Computed values

[r²SCAN+rVV10] polar Pca2₁ orthorhombic ZrO₂, (011)-oriented film, +3% biaxial strain: average AIM (Bader) charge of O = -1.34 e